First-principles data

| Crystal | Symmetry | System | Functional | Result |
|---|---|---|---|---|
| Ba2MgF6 | I4/mmm | - | mBJ | theoretical minimum direct energy gap 8.675 eV |
| Pb2MgSSe2 | #44 | -0.75% [100] uniaxial strain | GGA-PBEsol | lowest zone-center optical phonon frequency (negative if imaginary) 38.44 cm^-1 |